compound & space group & theory & cross-section at the first peak of the C K edge by the Bethe-Salpeter equation [Mb] \\
\hline
CH2O2F2·HF & P-1 & the Bethe-Salpeter equation for an X-ray absorption spectrum (on r²SCAN's bands) & 14.4 \\
CAsOF₇ & P1̄, triclinic & the Bethe-Salpeter equation for an X-ray absorption spectrum (on r²SCAN's bands) & 9.90 \\